crystal	case	functional	remark	result
GaN:Ca,Zr (8.33 and 8.33 cat%, respectively), layered hexagonal structure with the layers fixed flat	in-plane lattice fixed to that of wurtzite (0001) at 0% biaxial strain, one Ga$_{40}$Ca$_4$Zr$_4$N$_{48}$ special quasirandom structure	r2SCAN+rVV10	not checked against measurements	lattice constant a 3.266 angstrom; c-axis lattice parameter 5.012 angstrom
layered hexagonal (held flat) AlN with Mg on 25% of the cation sites and Hf on 25% of the cation sites, with the dopants filling whole columns along c	Al$_{24}$Mg$_{12}$Hf$_{12}$N$_{48}$ supercell, zero stress	DFT (LDA)	not checked against measurements	lattice constant a 3.432 angstrom; c-axis lattice parameter 4.352 angstrom
zinc blende Zn0.67Mg0.33O with Si on 2.08% of the cation sites and compensating vacancies on 2.08% of the cation sites	stress-free, one quasi-random Zn30Mg16SiO48 cell	r2SCAN+rVV10	not checked against measurements	lattice constant a 4.537 angstrom
zinc blende AlN with B on 4.17% of the cation sites and Lu on 4.17% of the cation sites	stress-free, one quasi-random Al44B2Lu2N48 cell	DFT-PBEsol	not checked against measurements	lattice constant a 4.376 angstrom
B1 MgO in which 2 Mg atoms are replaced by Nb and 6 more by Li, in 16 formula units	lowest arrangement found, stress-free, space group Fmmm, pseudocubic axes a ≤ b ≤ c	r2SCAN+rVV10	not checked against measurements	a 4.128 angstrom; unit cell parameter b 4.228 angstrom; c-axis lattice constant 4.228 angstrom; volume per formula unit 18.45 Å3; maximum deviation of the cell angles from 90° 0.3 degrees
rock salt ZnO with S on 2.08% of the anion sites	Zn$_{48}$O$_{47}$S supercell, zero stress	DFT-PBEsol	not checked against measurements	lattice constant a 4.283 angstrom
polar Pca2₁ ZrO$_2$ containing Ho on 18.8% of cation sites together with compensating O-site vacancies on 4.69% of O sites	fully relaxed, single Zr$_{26}$Ho$_6$O$_{61}$ SQS	DFT-PBEsol	not checked against measurements; the polar phase is strongly distorted; a more distorted form of the stress-free polar phase is lower	lattice constant a 5.227 angstrom; b-axis lattice parameter 5.115 angstrom; c-axis lattice parameter 5.151 angstrom
layered hexagonal (held flat) GaN with Lu on 33.3% of the cation sites	clamped to the wurtzite phase's (0001) plane at 0% biaxial strain, one quasi-random Ga32Lu16N48 cell	r2SCAN+rVV10	not checked against measurements	lattice constant a 3.358 angstrom; c-axis lattice parameter 5.013 angstrom
layered hexagonal ZnO doped with 25 cat% Mn, held flat	fully relaxed, single Zn$_{36}$Mn$_{12}$O$_{48}$ SQS	DFT-PBEsol	not checked against measurements	lattice constant a 3.454 angstrom; c-axis lattice parameter 4.473 angstrom
Gd-substituted SrHfO$_3$ perovskite (2 Gd replacing Sr, 1 Sr vacancy, 8-f.u. cell)	configuration: lowest-energy found, stress: none, space group: Pm, axes: pseudocubic (a ≤ b ≤ c)	DFT (LDA)	not checked against measurements	a 3.983 angstrom; unit cell parameter b 4.008 angstrom; c-axis lattice constant 4.020 angstrom; volume per formula unit 64.17 Å3; mean interoctahedral B–X–B bond angle 152.2 degrees; maximum deviation of the cell angles from 90° 1.0 degrees
zinc-blende-type ZnO alloyed with Mn at a cation fraction of 16.7%	fully relaxed, single Zn$_{40}$Mn$_8$O$_{48}$ SQS	DFT (LDA)	not checked against measurements; an electronic state is unsure	lattice constant a 4.513 angstrom
anatase TiO$_2$ co-doped with 1 Sb on Ti and 1 N on O sites per 16 formula units	zero-stress geometry in Pm, lowest-energy atomic arrangement found, directions of the perfect anatase cell, taking a ≤ b	DFT-PBEsol	not checked against measurements	a 3.778 angstrom; unit cell parameter b 3.786 angstrom; c-axis lattice constant 9.629 angstrom; volume per formula unit 34.43 Å3; maximum deviation of the cell angles from 90° 0.1 degrees
GaN:Mg,Zr (8.33 and 8.33 cat%, respectively), layered hexagonal structure with the layers fixed flat	in-plane lattice fixed to that of wurtzite (0001) at -2% biaxial strain, one Ga$_{40}$Mg$_4$Zr$_4$N$_{48}$ special quasirandom structure	DFT-PBEsol	not checked against measurements	lattice constant a 3.172 angstrom; c-axis lattice parameter 5.234 angstrom
rock salt ZnO with Ga on 12.5% of the cation sites and compensating vacancies on 6.25% of the cation sites	stress-free, one quasi-random Zn39Ga6O48 cell	DFT-PBEsol	-	lattice constant a 4.252 angstrom
layered hexagonal ZnS doped with 41.7 cat% Mg, held flat	fully relaxed, single Zn$_{28}$Mg$_{20}$S$_{48}$ SQS	DFT (LDA)	not checked against measurements	lattice constant a 4.050 angstrom; c-axis lattice parameter 5.401 angstrom
layered hexagonal BeO doped with 41.7 cat% Zn, held flat	fully relaxed, single Be$_{28}$Zn$_{20}$O$_{48}$ SQS	DFT (LDA)	not checked against measurements	lattice constant a 2.977 angstrom; c-axis lattice parameter 4.574 angstrom